DFT results

BeMg3SeTe2S (Cm) / PBEsol / E_form -0.8 eV per atom
Au2AgK3Cl6 (#12) / r²SCAN / E_form -1.3 eV per atom
Zn2CdS2Se (#119) / LDA / E_form -0.8 eV per atom
Zn3V (#194) / LDA (remark: doubtful: it includes the strain energy of another functional's geometry) / E_form 0.0 eV per atom
PtPdAgIn (Pmmm) / MACE-MPA-0 (machine-learned potential) / E_form -0.3 eV per atom
CuSi2 (#225) / PBEsol / E_form 0.1 eV per atom
Mg2STe (#122) / PBEsol / E_form -1.1 eV per atom
Mg4Ag3RbSb4 (#107) / MS-B86bl / E_form -0.2 eV per atom
Ra2SrS3 (Immm) / PET-MAD-S 1.6 (machine-learned potential) / E_form -2.3 eV per atom
V2ZrHf3N6 (#187) / HSE06 (remark: doubtful: it includes the strain energy of another functional's geometry) / E_form -1.4 eV per atom
KGaSiSeS3 (P1) / HSE06 / E_form -0.9 eV per atom
ThCr2Si2-type Rh2SrAs2 / AM05 / E_form -0.8 eV per atom
Zn4HgTe4S (#82) / r²SCAN / E_form -0.5 eV per atom
Al4TeSeS2 (R3m) / r2SCAN+D3(BJ) / E_form -0.8 eV per atom
Zn5MgS4Se2 (#156) / PET-OMat-S (machine-learned potential) / E_form -0.9 eV per atom
GaTa2C (#160) / HSE06 / E_form -0.7 eV per atom
Cd3AuCa (#107) / PBEsol / E_form -0.3 eV per atom
InNiBa (#194) / N12 / E_form -0.1 eV per atom
Ca2RuGaN (P4/mmm) / PET-OMat-S (machine-learned potential) / E_form -0.5 eV per atom
RuAl2 (I4/mmm) / HSE06 (remark: doubtful: it includes the strain energy of another functional's geometry) / E_form -0.9 eV per atom
MgRb2Cl4 (#139) / MACE-MPA-0 (machine-learned potential) / E_form -2.0 eV per atom
W2TaN3 (#186) / r²SCAN / E_form -0.3 eV per atom
AlGaAs2 (#12) / PBEsol / E_form -0.2 eV per atom
BiMgSe2Br (#12) / PBEsol / E_form -0.9 eV per atom